First-principles data

crystal  symmetry  case  method  segregation energy per H atom from the bulk to the relaxed fracture surface (negative for an embrittler) [eV]  change in relaxed work of separation ΔW_sep/W_sep,0 relative to the pure crystal [%]
Rh  Fm-3m, No. 225  cleavage fracture along a (111) sheet of H_i defects, Γ_H = 8.0 nm⁻² (1 per 2 primitive 2D cells), cell charge q = 0, cleaved between atomic planes spaced by 2.19 Å  r2SCAN  -0.83  -23.3